DFT results

Calculations on neutral aluminum on the yttrium site in Y3AlO6 (R-3) (40-site supercell, all Δμ = 0 relative to the elemental phases) with hybrid DFT (HSE06) (remark: doubtful: it includes the strain energy of another functional's geometry) yield a defect formation energy of 3.01 eV.
Calculations on Co substituting for Zn in zinc-blende ZnS (F-43m) (25% Co) with DD-r²SCANH yield a computed largest spacing between adjacent energy levels near the Fermi level of 3.391 eV, a computed electronic gap between occupied and empty levels of 3.391 eV, a net spin magnetization integrated over the cell of 3 μB and a largest atomic spin magnetic moment of 2.619 μB. As measured, ZnS (sphalerite, F-43m) has a band gap of 3.8 eV (p-type).
Calculations on BaSrCaPbSe4 (P2/m) with DFT (PBEsol) yield an elastic-constant Debye temperature T_D of 236.7 K.
With DFT (PBEsol), we obtain for the PtPd3Ni4 (100) surface (I4/mmm) (d_slab = 9.4 Å) a total magnetic moment per atom of 0.55 Bohr magnetons per atom.